First-principles data

Crystal; Space group; Functional; Remark; ΔE_f [eV per atom]
CaMgAgEu; No. 216; PET-OMat-S (machine-learned potential); not the ground state; -0.17
LaWN3; Pmc21; BEEF-vdW; -; -0.99
Ba2Sr2Ti2Te3Se5; P1; AM05; doubtful: it includes the strain energy of another functional's geometry; -1.46
NaPS₂; No. 15; PET-OMat-S (machine-learned potential); -; -0.58
Cs3KS2; P-4m2; SevenNet-l3i5+D3(BJ) (machine-learned potential); -; -1.12
Rh₂GeSb; No. 26; vdW-DF-cx; doubtful: it includes the strain energy of another functional's geometry; -0.43
Pb2SnGeP4; I-4; r2SCAN meta-GGA; -; 0.09
TiVC₂; No. 160; DFT (PBEsol); -; -0.53
SrBaNBr; No. 166; r2SCAN meta-GGA; -; -1.52
AuMgBi; No. 166; MS-PBEl; doubtful: it includes the strain energy of another functional's geometry; -0.35
Sr₄NBiO; No. 107; MACE-MPA-0+D3(BJ) (machine-learned potential); -; -1.23
Ti₂CoGe; No. 216; WC; -; -0.31
C₃GeSi₁₀; No. 160; MACE-MPA-0 (machine-learned potential); -; 0.31
lithium indate; No. 156; DFT (PBEsol); -; -1.81
CsBe₂Cl₅; No. 5; optPBE-vdW; -; -1.86
Hf3ZrMo6Cr2; R3m; DFT-LDA; doubtful: it includes the strain energy of another functional's geometry; -0.10
PbGe₂SeTe₂; No. 156; r²SCAN+rVV10; -; -0.22
TlMgZnBO₃Br₂; No. 146; mBEEF; -; -2.04
Na₂ScO₆Cl; No. 148; HSE06 hybrid DFT; -; -1.01
HfNb2Te6; P-31m; DFT-LDA; -; -0.57
YGaTe₃; No. 36; r²SCAN+rVV10; -; -1.00
TiVPd₂Si₄; No. 123; DFT-LDA; -; -0.51
SnSi₃S₄Te₄; No. 1; DFT-LDA; -; -0.31
MgCuAl; Imma; DFT (PBEsol); -; -0.19